With r²SCAN+rVV10, we obtain for (In, Nb) co-doped monoclinic Hf₀.₅Zr₀.₅O₂ (P21/c) with 12.5% In and 12.5% Nb on the cation sites (σ = 0, single SQS configuration, Hf₁₂Zr₁₂In₄Nb₄O₆₄) a mean Born charge of indium of 3.65 e, a mean Born charge of hafnium of 5.24 e, a mean Born charge of zirconium of 5.30 e, a mean Born charge of niobium of 6.21 e and a mean Born charge of oxygen of -2.59 e.